bromine-terminated Si(111) surface, reaction H(g) + Br* → HBr(g) (abstraction by a radical) at a surface Si atom, A = 1.15 nm² per surface cell
functional: r2SCAN+rVV10
remark: not checked against measurements
adsorption energy before reaction (negative if bound): -0.44 eV
reaction energy (from the separated reactants to the separated products): -0.42 eV
reaction energy (from the separated reactants to the adsorbed products, before desorption): -0.72 eV
desorption energy of the gaseous product: 0.30 eV

(101) surface of α-cristobalite SiO₂ with 4.9 Q³ silanols per nm², reaction O-SiH3* + NH2 → O-SiH2* + NH3 (hydrogen abstraction by a radical; following O-H* + SiH3(NiPr2) → O-SiH3* + HNiPr2; the grafted Si is bonded to one O of the surface), in-plane supercell area of 1.63 nm²
functional: HSE06-D3(BJ)//r2SCAN+rVV10 with a ωB97M-V cluster correction
remark: not checked against measurements; no other adsorption site was searched
adsorption energy before reaction (negative if bound): -0.47 eV